Calculated properties

Crystal & Space group & Theory & Orientationally averaged effective hole mass (harmonic average) [m_0] & Hill shear modulus [GPa] & Modulus of elasticity (Hill average) [GPa] & C$_{11}$ [GPa] & C$_{12}$ [GPa] \\
\hline
Na2InSbI6 & R3 & DFT-PBEsol & 0.238 & 4.57 & 12.41 & 18.70 & 11.01 \\